How well do first-principles methods describe ThTl3 (Pm-3m)?

Band gap: calculated: PBEsol 0.00 eV; r2SCAN+SOC 0.00 eV; optB86b-vdW 0.00 eV; r2SCAN 0.00 eV | expt.: 0 eV (a metal, no gap)
Superconducting temperature: calculated: anisotropic Eliashberg theory in PBEsol 0.2 K; anisotropic Eliashberg theory in r2SCAN 0.3 K; isotropic Eliashberg theory in PBEsol 0.2 K; isotropic Eliashberg theory in r2SCAN 0.3 K | expt.: 0.87 K
Density: calculated: r2SCAN 12.65 g/cm³ | expt.: 13.11 g/cm³ (L12, 298 K, X-ray powder diffraction)
Lattice constant a: calculated: r2SCAN 4.802 Å | expt.: 4.751 Å (L1_2); 4.748 Å (L12, 298 K, X-ray powder diffraction)